Calculated properties

Calculations on monoclinic Mg4Ce2PtNi (No. 6) with PBEsol+SOC yield a magnetization M of 0.12 Bohr magnetons per atom.
With r2SCAN, we obtain for the (001) surface of CrCo2 (Cmcm) (7.8 Å film) (remark: doubtful) a magnetization M of 1.18 Bohr magnetons per atom.
With PBEsol+SOC, we obtain for the (101) surface of tetragonal Fe2PtPdNi2 (No. 123) (5.1 Å thick film) a magnetization M of 1.34 Bohr magnetons per atom.
With r2SCAN, we obtain for orthorhombic FeCu2Pt2Pd4 (No. 44) a magnetization M of 0.52 Bohr magnetons per atom.
Calculations on the (100) surface of tetragonal HfZrCoSi2 (No. 119) (7.6 Å thick film) with MS0 (remark: doubtful) yield a magnetization M of 0.05 Bohr magnetons per atom.
Calculations on a (100) film of Mn2AlSi (about 8 Å thick (on the ordered crystal's own axes), with Zn for the outermost Al) with r2SCAN yield a magnetization M of 1.56 Bohr magnetons per atom.
Calculations on the (100) surface of monoclinic MnFeSi2 (No. 4) (13.3 Å thick film) with HSE06 yield a magnetization M of 1.13 Bohr magnetons per atom.
With r2SCAN, we obtain for the (10-10) surface of Co3Pd (P63/mmc) (8.9 Å film) a magnetization M of 1.55 Bohr magnetons per atom.
With HSE06, we obtain for monoclinic GdSbO4 (No. 13) a magnetization M of 1.17 Bohr magnetons per atom.
Calculations on ZrFeNi4 (F-43m) with WC yield a magnetization M of 0.62 Bohr magnetons per atom.
Calculations on the (110) surface of Mg3VRh4 (P4/mmm) (10.8 Å film) with SCAN+rVV10 yield a magnetization M of 0.08 Bohr magnetons per atom.
Calculations on a thin (110)-oriented layer of FeIr4Zn (t ≈ 8 Å, outermost Fe atoms replaced with Co) with PBEsol yield a magnetization M of 0.28 Bohr magnetons per atom.
Calculations on the (11-20) surface of CoPdNi5 (R3m) (6.3 Å film) with vdW-DF-C09 yield a magnetization M of 0.80 Bohr magnetons per atom.
With BEEF-vdW, we obtain for monoclinic FeCoNi4 (No. 6) a magnetization M of 1.14 Bohr magnetons per atom.
Calculations on orthorhombic LiAgMn2Zr2S8 (No. 44) with PBEsol (remark: not the ground state) yield a magnetization M of 0.53 Bohr magnetons per atom.
With PBEsol, we obtain for the (100) surface of tetragonal MoCo2Pt (No. 119) (3.7 Å thick film) (remark: doubtful: this method may have relaxed the cell to another structure than the given one) a magnetization M of 0.50 Bohr magnetons per atom.